DFT results

When the reaction C8H10N* + H2 → PhNMe2 + H* at a full inhibitor layer of N,N-dimethylaniline (bound by PhNMe2 → C8H10N* + ½ H2; 1.9 per nm²) on bare Ru(0001) surface (1.57 nm² of surface per supercell) is calculated with r2SCAN+rVV10 (remark: this method missed its lab check on layers' densities and losses), the reaction energy from the separated reactants to the adsorbed products is -0.85 eV, the reaction energy between isolated reactants and isolated products is 1.66 eV and the by-product desorption energy is 2.51 eV.
When RuO4 adsorbed on Si0.5Ge0.5(100) carrying OH on the Si and H on the Ge of each dimer, alternately on either side of the row (1.22 nm² of surface per supercell) is calculated with r2SCAN+rVV10 (remark: a lower, reacted state exists; an electron probably moves on adsorption; one random arrangement of the alloy), the shortest adsorbate–surface O–H distance (O of the adsorbate, H of the surface) is 1.79 Å.
We ran transition-state theory on r2SCAN+rVV10 on the reaction O-H* + Ru(EtCp)2 → O-Ru(EtCp)* + EtCpH (Ru(EtCp)2 = bis(ethylcyclopentadienyl)ruthenium) at a full inhibitor layer of (diethylamino)trimethylsilane (bound by SiMe3(NEt2) + H* → SiC3H9* + C4H11N; 2.8 per nm²), less one molecule per cell, on amorphous SiO2 with 4.1 OH/nm² (1.45 nm² supercell, gas pressure 10 Pa) (remark: not checked against measurements; one patch of a glass that a learned potential made; the slab has a lower form; with estimated vibrations) and found that its base-10 logarithm of the product desorption rate constant in s⁻¹ at 250 °C is 9.6.
We ran r2SCAN+rVV10 on WCl5 adsorbed on a full inhibitor layer of butanethiol (bound by BuSH → C4H9S* + ½ H2; 6.1 per nm²) on bare W(110) surface (1.48 nm² of surface per supercell) (remark: the adsorbed precursor is ionized, so this holds only at about one per cell) and found that its nearest-neighbour distance from the molecule's Cl to inhibitor H is 2.80 Å, its vertical distance of the precursor's W above the undisturbed layer's highest heavy atom is 3.5 Å and its Bader net charge of the adsorbate is -0.54 e.
We ran transition-state theory on ωB97M-V//r2SCAN+rVV10 on the reaction O-[C3H9Si]* + Hf(OtBu)4 → O-Hf(OtBu)3* + [C3H9Si]OtBu (Hf(OtBu)4 = tetrakis(tert-butoxo)hafnium) at a full inhibitor layer of (dimethylamino)trimethylsilane (bound by SiMe3(NMe2) + H* → SiC3H9* + C2H7N; 2.5 per nm²) on amorphous HfO2 with 6.7 OH per nm² (1.19 nm² cell, gas at 10 Pa) (remark: not checked against measurements; crowded by its periodic images; one patch of a glass that a learned potential made; with estimated vibrations) and found that its log10(r_net / s⁻¹) per site at 150 °C, competing reactions neglected is -15.4, its log10(r_net / s⁻¹) per site at 250 °C, competing reactions neglected is -13.7 and its log10(r_net / s⁻¹) per site at 350 °C, competing reactions neglected is -12.6.
We ran r2SCAN+rVV10 on (2,4-dimethylpentadienyl)(ethylcyclopentadienyl)ruthenium adsorbed on a full inhibitor layer of 3-hexyne (bound by hexyne → C6H9* + ½ H2; 2.7 per nm²), less one molecule per cell, on bare Cu(111) surface (1.48 nm² of surface per supercell) (remark: not checked against measurements) and found that its ΔE_ads for the molecularly adsorbed state (negative = stable) is -0.95 eV.
We ran transition-state theory on optB88-vdW//r2SCAN+rVV10 on the reaction MoCl5 → MoCl4* + Cl* at a full inhibitor layer of 1,3-diisopropylimidazol-2-ylidene (bound by IiPr → C9H15N2* + ½ H2; 1.7 per nm²) on bare TiN(100) (1.78 nm² cell, gas at 10 Pa) (remark: not checked against measurements; its electronic state is in doubt; no saddle was found; the product can fall back, so it assumes a further step that takes 1 s; the products lie above the transition state; with estimated vibrations) and found that its log10(r_net / s⁻¹) per site at 250 °C, competing reactions neglected is -7.0, its log10(r_net / s⁻¹) per site at 400 °C, competing reactions neglected is -5.5 and its log10(r_net / s⁻¹) per site at 550 °C, competing reactions neglected is -4.5.
When the reaction Ru(cymene)(chd·H)* + H2 → Ru(chd·H)(H2)* + cymene (with the co-reactant's H-H bond parted) on amorphous Si3N4 with 4.3 NH2 and 4.3 NH per nm², carrying the product of N-H* + Ru(cymene)(chd) → N-Ru(cymene)(chd·H)* (1.16 nm² cell, gas at 10 Pa) is calculated with transition-state theory on rev-vdW-DF2//r2SCAN+rVV10 (remark: not checked against measurements; a lower path may exist; crowded by its periodic images; its edge-sharing tetrahedra may be unusually reactive; one patch of a glass that a learned potential made; the reference surface relaxed to a lower form; the saddle covers only part of the step; the slab has a lower form; the surface rearranged as it relaxed; with estimated vibrations), the Arrhenius activation energy for reaction from the adsorbed state (250 °C) is 0.80 eV, the log10 of the first-order rate constant for reaction of the adsorbed species, in s⁻¹, at 250 °C is 3.7, the log10(k_rev/s⁻¹) at 250 °C is 2.8 and the log10 of the reaction probability at 250 °C is -10.0.
When tetraisopropoxohafnium adsorbed on Si(100)-(2×1):H with one H per dimer atom (2.36 nm² supercell, gas pressure 10 Pa) is calculated with transition-state theory on ωB97M-V//r2SCAN+rVV10 (remark: not checked against measurements), the log10(equilibrium coverage) of the molecularly adsorbed species at 250 °C, as a fraction of sites and with reactions neglected is -7.4.